Calculated properties

YNiPtB2C (Cmmm) ((2,2) superlattice) was studied in r2SCAN, where its density of states within about 0.4 eV of the Fermi level equals 0.364 states/eV per atom.
LiRuNiGa (F-43m) was studied in r2SCAN, where its density of states within about 0.4 eV of the Fermi level equals 0.803 states/eV per atom.
Within PBEsol, Fe2Ni5Pd5 (Pmma) ((2,2) superlattice) is found to have a density of states within about 0.4 eV of the Fermi level of 1.010 states/eV per atom, a spin polarisation near the Fermi level of -52.05 % and a largest spin moment on one atom of 3.096 μB.
BaSrMgZnN (Pmmm) (3 + 3 superlattice) was studied in EV93, where its density of states within about 0.4 eV of the Fermi level equals 0.676 states/eV per atom.
Within HSE06, Ru2Ge (Pnma) is found to have a density of states within about 0.4 eV of the Fermi level of 0.555 states/eV per atom.